Simulation summary

r²SCAN on r²SCAN+rVV10 geometries run on 0.25 ML O(hcp)/Ru(0001)-(2×2), C atom (bonded to 2 H, N and C) of intact adsorbed HNEtMe, coverage 0.99 per nm² finished: ground-state partial charge on C from Bader analysis = 0.36 e, Bader charge on core-ionised C, counting the hole's positive charge = -0.76 e, increase in the adsorbate's Bader electron population with the core hole (an overestimate of the charge transfer) = 0.34
HSE06-D3(BJ)//r²SCAN+rVV10 run on hydroxylated anatase TiO2(001), with 4.7 terminal OH per nm², reaction O-H* + ZrCl4 → O-ZrCl3* + HCl (first ligand exchange), 1.28 nm² cell (remark: not checked against measurements) finished: adsorption energy of the reactant before it reacts (negative values mean binding) = -1.55 eV, energy change on going from the separated reactants to the separated products = -0.83 eV, energy of reaction from isolated reactants to isolated products, at the best site identified = -0.97 eV
HSE06 ΔSCF run on SiO2 on (11-20)-oriented SiC (4H polytype), C atom (bonded to 3 Si at 1.77 to 1.79 Å; 2.1 Å from the defect's centre; 2.0 Å into the 4H-SiC from the interface) at a Si vacancy (charge -2; spin moment 2 μB; 3.8 Å into the 4H-SiC from the interface) in a stack (remark: atoms' shifts narrowly missed their lab check; one small model of the interface; the mean of any spin-split line) finished: ΔEB(C 1s) relative to the same atom in the defect-free system = -2.71 eV
DFT-r2SCAN run on amorphous In-Ga oxide (In:Ga = 1:2), O atom (bonded to 1 In and 2 Ga at 1.83 to 2.16 Å) (the lower in coupling of 2 such), defect-free, quenched sample 6 (remark: such values missed their lab check; a learned potential made the glass; the sign means little, as η is near 1) finished: ¹⁷O C_Q = 3.65 MHz, ηQ = 0.97